Relaxed structures from a DFT study of Be on Al's site at the Al core of the 90° Shockley partial in AlAs (F-43m)

They can include metastable forms and reference structures, such as a clean host or a free molecule. Learned potentials proposed many of the starting structures, and made any amorphous part.

The defect in the dipole's cell (Al287As288Be, charge +1), relaxed in r2SCAN:
576
Lattice="19.6482 -19.728 0.0167 22.0094 19.728 -0.0284 0 0 16.0645" pbc="T T T"
As 20.437 -16.853 0.012
Al 22.735 -16.02 0.017
As 15.681 -13.556 0.011
As 22.632 -13.56 0.009
Al 18.007 -12.731 0.011
As 10.991 -10.265 0.023
As 17.979 -10.267 0.006
Al 20.303 -9.449 0.004
Al 29.541 -6.22 0.018
Al 8.625 -6.116 0.017
As 29.608 -3.752 0.014
As 8.547 -3.648 0.019
Al 3.82 -2.864 0.013
Al 1.108 0.419 0.018
As 35.475 2.832 0.008
Al 37.8 3.71 -0.014
As 30.653 6.119 0.038
As 16.73 6.163 -0.005
As 23.635 6.174 -0.006
Al 19.034 6.98 -0.008
Al 25.966 6.992 0.002
Al 32.99 6.973 0.004
As 12.159 9.413 -0.013
As 19.059 9.435 0
As 26.004 9.458 -0.001
Al 14.46 10.211 0.022
Al 21.362 10.274 -0.007
Al 28.332 10.286 0.012
As 21.324 12.736 -0.011
As 28.312 12.757 -0.005
Al 16.722 13.478 -0.007
Al 23.632 13.565 -0.013
As 23.518 16.026 -0.024
Al 18.886 16.827 -0.024
As 3.453 -0.416 0.081
Al 8.021 0.425 0.059
Al 30.636 3.636 0.097
As 14.432 12.657 0.07
Al 31.924 -3.023 0.226
As 32.478 -0.614 0.74
As 34.781 -0.62 1.748
Al 11.081 0.647 1.817
As 12.26 -3.597 1.884
Al 14.683 -2.797 1.948
As 28.854 -0.474 1.937
As 15.053 -0.35 1.889
Al 24.371 0.429 1.928
As 16.979 -16.843 2.013
Al 19.292 -16.013 2.02
As 19.174 -13.556 2.017
As 26.063 -13.52 1.995
Al 14.48 -12.76 2.02
Al 21.485 -12.735 2.016
As 14.478 -10.277 2.015
As 21.453 -10.276 2.01
As 28.337 -10.27 1.996
Al 30.656 -9.529 2.005
Al 9.828 -9.405 2.035
Al 16.815 -9.447 2.016
Al 23.759 -9.447 2.01
As 30.646 -7.095 2.011
As 16.86 -6.976 2.016
As 23.792 -6.991 2.004
As 9.84 -6.911 2.025
Al 19.199 -6.161 2.008
Al 26.1 -6.184 2.003
Al 12.192 -6.083 1.962
As 5.041 -3.664 2.029
As 19.336 -3.698 2.008
As 26.2 -3.721 1.995
Al 35.153 -3.053 2.014
Al 21.675 -2.863 1.996
Al 28.507 -2.934 2.012
As 22.019 -0.412 1.977
Al 17.427 0.409 1.981
Al 39.324 0.433 1.969
As 4.23 2.873 2.005
As 17.738 2.862 1.987
As 24.693 2.878 1.985
As 10.937 3.031 1.966
Al 34.199 3.588 2.02
Al 13.282 3.74 1.971
Al 20.052 3.698 1.992
Al 27.06 3.683 1.998
Al 6.486 3.765 1.977
As 34.15 6.085 2.003
As 13.291 6.182 1.99
As 20.17 6.157 2.001
As 27.141 6.151 2.006
Al 8.706 7.023 1.962
Al 15.598 6.97 2.005
Al 22.482 6.997 2.001
Al 29.486 6.962 2.049
As 15.608 9.415 2.025
As 29.515 9.448 2.021
As 22.521 9.46 2.002
Al 17.906 10.242 2.009
Al 24.839 10.29 2.005
As 17.868 12.697 2.011
As 24.815 12.757 1.999
Al 20.157 13.543 1.998
Al 27.137 13.596 2.005
As 20.04 16.003 1.984
Al 22.327 16.848 1.983
As 21.995 19.303 1.987
Al 32.937 -6.313 2.119
Al 7.367 -2.792 2.059
Al 4.661 0.431 2.058
As 7.066 -0.333 2.182
As 31.767 2.784 2.152
As 32.894 -3.877 2.262
Al 31.083 0.413 2.474
As 11.816 -0.443 3.843
As 38.12 -0.425 3.919
Al 27.705 0.416 3.892
Al 35.741 0.417 3.885
As 20.443 -16.852 4.026
Al 22.742 -16.021 4.033
As 15.679 -13.565 4.023
As 22.629 -13.566 4.024
Al 18.006 -12.738 4.023
Al 24.925 -12.738 4.021
As 10.993 -10.275 4.035
As 17.982 -10.275 4.019
As 24.886 -10.289 4.016
Al 20.304 -9.455 4.017
Al 27.187 -9.491 4.009
Al 13.32 -9.406 4.017
As 27.188 -7.052 4.011
As 20.347 -6.994 4.011
As 13.342 -6.915 4
Al 29.504 -6.343 4.019
Al 22.663 -6.163 4.01
Al 15.696 -6.109 4.011
Al 8.68 -6.028 4.039
As 29.496 -3.923 4.003
As 36.287 -3.778 4.044
As 22.792 -3.704 4.002
As 15.79 -3.631 4.003
As 8.698 -3.508 4.048
Al 3.797 -2.871 4.027
Al 18.18 -2.855 4.006
Al 25.109 -2.878 3.999
Al 11.171 -2.835 3.953
As 3.459 -0.418 4.019
As 18.509 -0.407 4.021
As 25.403 -0.422 3.967
Al 1.131 0.424 3.999
Al 14.117 0.437 4.002
Al 20.877 0.422 3.992
As 28.214 2.84 4.028
As 14.333 2.884 3.992
As 21.195 2.872 3.995
As 35.454 2.859 4.007
As 7.552 3.021 4.017
Al 16.64 3.695 4.003
Al 23.529 3.708 3.993
Al 37.797 3.702 3.987
Al 9.829 3.84 4.025
As 16.722 6.149 4.014
As 23.644 6.172 4.003
As 9.849 6.266 3.975
Al 12.163 7.002 3.999
Al 19.027 6.973 4.009
Al 25.975 6.999 4.01
Al 32.992 6.961 4.018
As 12.156 9.439 4.008
As 19.055 9.428 4.013
As 26.021 9.472 4.009
Al 14.468 10.201 4.041
Al 21.357 10.269 4.01
Al 28.352 10.315 4.021
As 21.318 12.729 4.005
As 28.357 12.803 4.009
Al 16.725 13.493 4.027
Al 23.624 13.558 4.004
As 23.503 16.018 3.992
Al 18.883 16.848 3.983
Al 30.623 3.629 4.148
As 30.648 6.111 4.08
As 14.451 12.637 4.085
Al 31.706 -3.047 4.264
Al 8.036 0.628 4.303
As 31.193 -0.627 4.798
Al 10.34 0.621 5.473
As 28.879 -0.621 5.774
As 34.812 -0.483 5.925
Al 39.307 0.421 5.937
As 16.959 -16.853 6.025
Al 19.279 -16.024 6.033
As 19.166 -13.564 6.034
As 26.059 -13.519 6.045
Al 14.515 -12.722 6.032
Al 21.479 -12.744 6.034
As 14.494 -10.251 6.021
As 21.445 -10.284 6.028
As 28.337 -10.264 6.021
Al 23.751 -9.458 6.022
Al 30.652 -9.509 6.037
Al 9.829 -9.409 6.044
Al 16.827 -9.432 6.022
As 30.646 -7.07 6.047
As 16.867 -6.966 6.008
As 23.778 -7.004 6.021
As 9.842 -6.916 6.043
Al 19.205 -6.158 6.015
Al 26.086 -6.213 6.021
Al 12.191 -6.076 6.03
As 26.161 -3.761 6.016
As 5.006 -3.703 6.028
As 19.339 -3.699 6.003
As 12.252 -3.585 6.04
Al 28.471 -3.042 6
Al 21.677 -2.864 6.007
Al 35.13 -2.948 6.034
Al 7.316 -2.816 6.044
Al 14.667 -2.797 6.047
As 22.014 -0.414 5.993
Al 24.341 0.441 5.986
As 4.209 2.875 6.034
As 17.749 2.862 6.013
As 24.674 2.888 6.008
As 10.978 2.951 5.964
Al 13.265 3.744 6.005
Al 20.064 3.694 6.007
Al 27.029 3.705 6.012
As 13.292 6.187 6.003
As 20.173 6.155 6.015
As 27.131 6.168 6.024
As 34.198 6.163 6.026
Al 8.706 7.025 5.998
Al 15.599 6.973 6.027
Al 22.485 6.989 6.013
As 15.612 9.418 6.048
As 22.519 9.451 6.016
As 29.51 9.462 6.035
Al 17.912 10.236 6.023
Al 24.836 10.276 6.017
As 17.88 12.687 6.024
As 24.801 12.738 6.011
Al 20.162 13.552 6.012
Al 27.12 13.568 6.013
As 20.042 16.016 5.995
Al 22.331 16.857 5.999
As 22.014 19.317 5.976
Al 32.947 -6.304 6.105
As 6.75 -0.414 6.123
Al 4.474 0.416 6.074
Al 17.375 0.417 6.053
Al 34.277 3.698 6.051
Al 6.474 3.763 6.051
Al 29.474 6.984 6.063
As 32.913 -3.863 6.192
As 14.986 -0.347 6.15
As 31.945 2.835 6.171
Al 32.597 0.455 6.485
As 10.204 -0.412 7.735
As 25.555 -0.415 7.936
Al 27.941 0.422 7.906
Al 35.968 0.398 7.887
As 20.43 -16.854 8.046
As 15.681 -13.556 8.044
As 22.63 -13.56 8.044
Al 18.007 -12.73 8.043
Al 24.918 -12.698 8.04
As 17.978 -10.265 8.035
As 24.898 -10.249 8.034
Al 13.327 -9.429 8.035
Al 20.303 -9.448 8.035
Al 27.206 -9.447 8.028
As 13.371 -6.955 8.015
As 20.343 -6.985 8.028
As 27.231 -6.995 8.032
Al 22.662 -6.158 8.028
Al 15.721 -6.147 8.024
As 29.609 -3.752 8.046
As 36.282 -3.799 8.022
As 15.854 -3.689 8.012
As 22.795 -3.694 8.019
Al 3.814 -2.865 8.048
Al 18.217 -2.871 8.019
Al 25.118 -2.862 8.015
Al 10.837 -2.795 7.952
As 18.587 -0.429 7.999
As 38.273 -0.434 7.978
Al 20.904 0.425 7.996
As 35.476 2.833 8.042
As 7.624 2.879 8.023
As 21.201 2.876 8.017
As 28.242 2.862 7.999
As 14.412 3.014 8.017
Al 23.529 3.716 8.018
Al 37.802 3.71 8.02
Al 9.874 3.777 7.976
Al 16.697 3.759 8.024
As 9.852 6.218 7.99
As 16.759 6.198 8.033
As 23.637 6.174 8.026
Al 12.159 6.989 8.012
Al 19.056 7.003 8.027
Al 25.966 6.99 8.034
Al 32.99 6.972 8.036
As 12.157 9.424 8.019
As 19.07 9.454 8.034
As 26.001 9.453 8.031
Al 21.37 10.283 8.025
Al 28.328 10.278 8.044
As 21.326 12.743 8.022
As 28.3 12.744 8.028
Al 16.724 13.481 8.026
Al 23.633 13.567 8.02
As 23.514 16.026 8.009
Al 18.888 16.829 8.008
Al 22.726 -16.021 8.053
As 10.991 -10.266 8.056
Al 29.543 -6.221 8.05
Al 8.611 -6.131 8.053
As 8.519 -3.673 8.057
As 3.443 -0.417 8.117
Al 1.104 0.418 8.053
Al 7.916 0.405 8.101
Al 30.635 3.636 8.128
As 30.652 6.118 8.069
Al 14.461 10.216 8.056
As 14.434 12.661 8.102
Al 31.925 -3.022 8.259
Al 13.973 0.618 8.267
As 32.479 -0.612 8.773
Al 11.661 0.615 9.412
As 34.782 -0.619 9.78
As 12.265 -3.573 9.899
As 16.978 -16.843 10.048
As 19.174 -13.555 10.05
As 26.065 -13.527 10.03
Al 21.485 -12.734 10.05
As 14.478 -10.277 10.048
As 21.452 -10.274 10.042
As 28.336 -10.27 10.029
Al 30.655 -9.528 10.042
Al 16.815 -9.446 10.046
Al 23.758 -9.445 10.043
As 30.646 -7.094 10.046
As 16.86 -6.976 10.045
As 23.79 -6.987 10.036
Al 19.199 -6.162 10.038
Al 26.099 -6.18 10.036
Al 12.195 -6.061 9.99
As 19.338 -3.7 10.035
As 26.198 -3.718 10.026
Al 35.153 -3.051 10.047
Al 21.677 -2.86 10.025
Al 28.506 -2.934 10.043
Al 14.711 -2.817 10.006
As 28.85 -0.473 9.968
As 22.035 -0.41 9.997
Al 17.559 0.409 10.038
Al 24.381 0.431 9.955
Al 39.328 0.433 10.007
As 4.224 2.869 10.039
As 10.972 2.938 9.966
As 17.777 2.868 10.028
As 24.697 2.881 10.018
Al 20.079 3.706 10.031
Al 27.063 3.685 10.03
Al 6.484 3.754 10.006
Al 13.238 3.803 9.998
As 34.15 6.085 10.036
As 13.299 6.234 10.033
As 20.183 6.164 10.035
As 27.143 6.153 10.038
Al 8.708 7.021 9.992
Al 15.609 6.989 10.041
Al 22.491 7.001 10.035
As 22.525 9.463 10.036
Al 17.912 10.253 10.042
Al 24.841 10.291 10.038
As 17.871 12.706 10.045
As 24.813 12.755 10.032
Al 20.161 13.548 10.032
Al 27.134 13.592 10.038
As 20.042 16.007 10.019
Al 22.329 16.85 10.018
As 22.002 19.306 10.03
Al 19.291 -16.012 10.055
Al 14.48 -12.759 10.053
Al 9.831 -9.401 10.068
As 9.846 -6.907 10.056
As 5.034 -3.671 10.062
Al 7.358 -2.797 10.099
As 15.284 -0.423 10.062
Al 4.644 0.425 10.104
Al 34.199 3.588 10.052
Al 29.488 6.964 10.081
As 15.616 9.431 10.059
As 29.517 9.45 10.053
Al 32.937 -6.313 10.152
As 7.024 -0.349 10.241
As 31.765 2.785 10.184
As 32.894 -3.876 10.295
Al 31.08 0.414 10.505
As 11.83 -0.385 11.729
Al 27.704 0.418 11.925
Al 35.739 0.418 11.918
As 24.885 -10.289 12.048
Al 20.303 -9.453 12.05
Al 27.187 -9.491 12.04
Al 13.319 -9.399 12.048
As 27.186 -7.052 12.044
As 20.346 -6.992 12.044
As 13.342 -6.907 12.028
Al 22.661 -6.16 12.042
As 29.494 -3.922 12.035
As 22.79 -3.7 12.035
Al 18.198 -2.859 12.04
Al 25.107 -2.874 12.031
Al 11.21 -2.758 11.969
As 25.401 -0.418 12.003
As 38.118 -0.424 11.954
Al 1.139 0.424 12.046
Al 14.135 0.403 12.045
Al 20.945 0.423 12.039
As 14.335 2.869 11.981
As 21.212 2.877 12.038
As 35.453 2.86 12.04
As 7.569 3.005 12.037
Al 16.634 3.689 12.026
Al 23.541 3.714 12.031
Al 37.796 3.702 12.021
Al 9.856 3.808 11.977
As 16.727 6.146 12.044
As 9.856 6.245 11.993
As 23.651 6.177 12.039
Al 12.161 7.007 12.041
Al 19.03 6.973 12.04
Al 25.98 7.004 12.044
As 12.154 9.444 12.049
As 19.058 9.429 12.045
As 26.025 9.477 12.043
Al 21.359 10.27 12.043
As 21.319 12.73 12.039
As 28.365 12.81 12.04
Al 23.626 13.56 12.037
As 23.504 16.019 12.027
Al 18.883 16.85 12.017
As 20.446 -16.851 12.062
Al 22.745 -16.023 12.067
As 15.678 -13.564 12.056
As 22.63 -13.567 12.058
Al 18.005 -12.737 12.055
Al 24.926 -12.74 12.05
As 10.994 -10.272 12.068
As 17.981 -10.275 12.051
Al 29.503 -6.342 12.052
Al 15.703 -6.123 12.051
Al 8.69 -6.012 12.067
As 36.286 -3.776 12.078
As 15.812 -3.655 12.055
As 8.725 -3.494 12.071
Al 3.8 -2.872 12.061
As 3.47 -0.418 12.081
As 18.615 -0.421 12.068
As 28.214 2.842 12.061
As 30.649 6.113 12.114
Al 32.992 6.963 12.051
Al 14.467 10.204 12.074
Al 28.356 10.321 12.053
As 14.451 12.639 12.119
Al 16.724 13.495 12.061
Al 30.623 3.631 12.18
Al 31.705 -3.047 12.296
Al 8.061 0.61 12.324
As 31.19 -0.627 12.829
Al 10.405 0.66 13.398
As 28.876 -0.621 13.807
As 16.871 -6.975 14.048
As 26.159 -3.761 14.048
As 19.345 -3.701 14.043
Al 28.469 -3.042 14.033
Al 21.683 -2.863 14.046
As 34.807 -0.483 13.957
Al 24.355 0.442 14.033
Al 39.304 0.422 13.971
As 17.739 2.861 14.044
As 24.68 2.89 14.047
As 10.979 2.978 13.965
Al 13.283 3.705 14.004
Al 20.056 3.695 14.041
Al 27.033 3.708 14.047
As 13.298 6.158 14.033
As 20.171 6.155 14.048
Al 8.713 7.015 14.013
Al 22.485 6.99 14.046
As 22.52 9.452 14.049
As 24.806 12.742 14.044
Al 20.161 13.55 14.045
Al 27.127 13.572 14.043
As 20.041 16.014 14.028
Al 22.331 16.856 14.032
As 22.01 19.315 14.013
As 16.959 -16.852 14.059
Al 19.28 -16.023 14.066
As 19.165 -13.564 14.066
As 26.065 -13.523 14.074
Al 14.514 -12.72 14.064
Al 21.478 -12.743 14.065
As 21.444 -10.283 14.06
As 28.339 -10.271 14.05
As 14.494 -10.249 14.052
Al 23.75 -9.457 14.053
Al 30.651 -9.509 14.073
Al 9.833 -9.402 14.076
Al 16.829 -9.438 14.058
As 30.644 -7.07 14.082
As 23.776 -7.003 14.052
As 9.849 -6.906 14.072
Al 32.945 -6.304 14.138
Al 19.207 -6.16 14.052
Al 26.085 -6.213 14.053
Al 12.197 -6.057 14.057
As 5.019 -3.698 14.06
As 12.267 -3.563 14.062
Al 35.127 -2.948 14.067
Al 7.337 -2.823 14.062
Al 14.692 -2.791 14.088
As 22.035 -0.415 14.055
Al 4.519 0.419 14.124
Al 17.432 0.406 14.05
As 4.225 2.875 14.066
Al 34.276 3.699 14.083
Al 6.491 3.759 14.064
As 27.134 6.171 14.058
As 34.198 6.163 14.058
Al 15.594 6.968 14.051
Al 29.476 6.988 14.097
As 15.611 9.413 14.079
As 29.513 9.468 14.068
Al 17.91 10.233 14.054
Al 24.838 10.279 14.05
As 17.879 12.684 14.057
As 32.91 -3.863 14.225
As 6.814 -0.415 14.182
As 15.057 -0.35 14.17
As 31.944 2.835 14.204
Al 32.594 0.455 14.518
As 10.443 -0.348 15.792
Al 27.944 0.422 15.943
Al 35.963 0.398 15.918
As 13.37 -6.953 16.043
Al 10.881 -2.8 16.001
As 25.56 -0.416 15.98
As 38.267 -0.436 16.008
Al 20.891 0.422 16.044
As 14.341 2.851 16.032
As 28.244 2.862 16.033
Al 16.625 3.716 16.047
Al 9.861 3.795 15.965
As 9.854 6.226 16.021
Al 12.168 6.975 16.035
Al 24.919 -12.698 16.065
As 24.898 -10.25 16.063
Al 27.207 -9.452 16.056
Al 13.327 -9.428 16.065
As 20.344 -6.987 16.065
As 27.231 -6.999 16.062
Al 15.721 -6.151 16.061
Al 22.663 -6.16 16.062
As 36.279 -3.801 16.053
As 15.858 -3.693 16.054
As 22.797 -3.696 16.057
Al 18.219 -2.87 16.054
Al 25.119 -2.863 16.051
As 18.566 -0.425 16.052
Be 14.582 0.675 16.054
As 7.629 2.882 16.054
As 21.191 2.874 16.051
Al 23.522 3.716 16.052
